| formula | space group | theory | result |
|---|---|---|---|
| ScZnCsS$_3$ | Cmcm, No. 63 | r²SCAN+rVV10 | density 3.82 g cm⁻³; decomposition energy (negative if stable) -18 meV atom⁻¹; E$_{coh}$ 4.35 eV per atom |
| MnLiSe$_2$ | P$\bar{6}$m2, No. 187 | r²SCAN, from the Fermi surface | average plasma frequency ω$_p$ 3.23 eV |
| BiAu$_2$Cs | P4/nmm, No. 129 | hybrid DFT (HSE06) | computed E$_g$ 0.88 eV |
| AgInTe | Pnma | DFT (r2SCAN) | high-frequency dielectric constant 19.59; lowest zone-center optical phonon frequency -19 cm^-1; highest zone-centre vibrational frequency including the LO shift 149 cm^-1 |